Computed values

According to Boltzmann equation in PET-MAD, on a structure that the potential relaxed and DFT didn't, YScSe3 (Pnma) (temperature: 300) has a fractional contribution of the wave-like channel to κph at T = 300 K from the BTE using a machine-learning potential (MLP) of 16.89 %, a Γ_4ph/Γ_total of heat-carrying modes (300 K, BTE, ML potential) of 14.8 %, a MFP below which phonons contribute 50% of κ_lat at 300 K (ML potential, BTE) of 8.2 nm, a BTE-calculated a-axis lattice thermal conductivity κL at T = 300 K using a machine learning potential (MLP) of 1.77 W/m·K, a MLIP-BTE κl ∥ b at 300 K of 1.67 W/m·K and a lattice thermal conductivity κL in the c direction at 300 K from the phonon BTE with a machine learning interatomic potential of 1.63 W/m·K. According to Boltzmann equation in PET-MAD, on a structure that the potential relaxed and DFT didn't, Ca4CdO5 (R-3m, no. 166) (temperature: 300) has a fractional contribution of the wave-like channel to κph at T = 300 K from the BTE using a machine-learning potential (MLP) of 6.00 %, a Γ_4ph/Γ_total of heat-carrying modes (300 K, BTE, ML potential) of 10.0 %, a MFP below which phonons contribute 50% of κ_lat at 300 K (ML potential, BTE) of 10.3 nm, a BTE-calculated a-axis lattice thermal conductivity κL at T = 300 K using a machine learning potential (MLP) of 9.53 W/m·K, a MLIP-BTE κl ∥ b at 300 K of 9.53 W/m·K and a lattice thermal conductivity κL in the c direction at 300 K from the phonon BTE with a machine learning interatomic potential of 4.08 W/m·K. At the Boltzmann equation in PET-MAD, on a structure that the potential relaxed and DFT didn't level, CuCo4InSe8 (F-43m, no. 216) (temperature: 300) shows a fractional contribution of the wave-like channel to κph at T = 300 K from the BTE using a machine-learning potential (MLP) of 2.69 %, a Γ_4ph/Γ_total of heat-carrying modes (300 K, BTE, ML potential) of 4.8 %, a MFP below which phonons contribute 50% of κ_lat at 300 K (ML potential, BTE) of 76.4 nm, a BTE-calculated a-axis lattice thermal conductivity κL at T = 300 K using a machine learning potential (MLP) of 6.84 W/m·K, a MLIP-BTE κl ∥ b at 300 K of 6.84 W/m·K and a lattice thermal conductivity κL in the c direction at 300 K from the phonon BTE with a machine learning interatomic potential of 6.84 W/m·K. According to Boltzmann equation in PET-MAD, on a structure that the potential relaxed and DFT didn't, MgInGaSe4 (I-4, no. 82) (temperature: 300) has a fractional contribution of the wave-like channel to κph at T = 300 K from the BTE using a machine-learning potential (MLP) of 1.00 %, a Γ_4ph/Γ_total of heat-carrying modes (300 K, BTE, ML potential) of 9.0 %, a MFP below which phonons contribute 50% of κ_lat at 300 K (ML potential, BTE) of 88.3 nm, a BTE-calculated a-axis lattice thermal conductivity κL at T = 300 K using a machine learning potential (MLP) of 5.05 W/m·K, a MLIP-BTE κl ∥ b at 300 K of 5.05 W/m·K and a lattice thermal conductivity κL in the c direction at 300 K from the phonon BTE with a machine learning interatomic potential of 7.32 W/m·K. At the Boltzmann equation in PET-MAD, on a structure that the potential relaxed and DFT didn't level, sinoite (disilicon dinitride oxide) (temperature: 300) shows a fractional contribution of the wave-like channel to κph at T = 300 K from the BTE using a machine-learning potential (MLP) of 0.30 %, a Γ_4ph/Γ_total of heat-carrying modes (300 K, BTE, ML potential) of 5.1 %, a MFP below which phonons contribute 50% of κ_lat at 300 K (ML potential, BTE) of 185.0 nm, a BTE-calculated a-axis lattice thermal conductivity κL at T = 300 K using a machine learning potential (MLP) of 73.60 W/m·K, a MLIP-BTE κl ∥ b at 300 K of 82.78 W/m·K and a lattice thermal conductivity κL in the c direction at 300 K from the phonon BTE with a machine learning interatomic potential of 86.47 W/m·K. According to Boltzmann equation in PET-MAD, on a structure that the potential relaxed and DFT didn't, Ga2SnTe (I-42d) (temperature: 300) has a fractional contribution of the wave-like channel to κph at T = 300 K from the BTE using a machine-learning potential (MLP) of 1.00 %, a Γ_4ph/Γ_total of heat-carrying modes (300 K, BTE, ML potential) of 10.0 %, a MFP below which phonons contribute 50% of κ_lat at 300 K (ML potential, BTE) of 117.4 nm, a BTE-calculated a-axis lattice thermal conductivity κL at T = 300 K using a machine learning potential (MLP) of 8.62 W/m·K, a MLIP-BTE κl ∥ b at 300 K of 8.62 W/m·K and a lattice thermal conductivity κL in the c direction at 300 K from the phonon BTE with a machine learning interatomic potential of 8.37 W/m·K. At the Boltzmann equation in PET-MAD, on a structure that the potential relaxed and DFT didn't level, LuYO2S (P3m1, no. 156) (temperature: 300) shows a fractional contribution of the wave-like channel to κph at T = 300 K from the BTE using a machine-learning potential (MLP) of 0.73 %, a Γ_4ph/Γ_total of heat-carrying modes (300 K, BTE, ML potential) of 4.2 %, a MFP below which phonons contribute 50% of κ_lat at 300 K (ML potential, BTE) of 50.2 nm, a BTE-calculated a-axis lattice thermal conductivity κL at T = 300 K using a machine learning potential (MLP) of 13.79 W/m·K, a MLIP-BTE κl ∥ b at 300 K of 13.79 W/m·K and a lattice thermal conductivity κL in the c direction at 300 K from the phonon BTE with a machine learning interatomic potential of 9.19 W/m·K.